According to r2SCAN+rVV10, Al₄As₂Se₃ (space group #166) has a V/N of 22.3 Å^3/atom.
According to r2SCAN, GeNbO (space group P-421m) has a ΔH_f of -1.46 eV/atom.
At the r2SCAN+DMFT at 600 K with a fixed double counting level, Ti₂Mo (space group #139) (double counting: fixed, bands: r2scan, kelvin: 600) shows a magnetic-ion contribution to the states at the poorer edge of the DMFT gap (0 if there is no gap or a wide band sets it) of 0.00 %.
According to PBEsol, HfCrAs (space group #62) has a maximum local moment m_max of 1.52 μB, a saturation magnetic polarisation J_s of 0.00 T, an unsigned degree of spin polarisation at E_F of 0.00 % and a ferromagnetic stabilization energy relative to the lowest competing magnetic order of -47 meV per magnetic atom.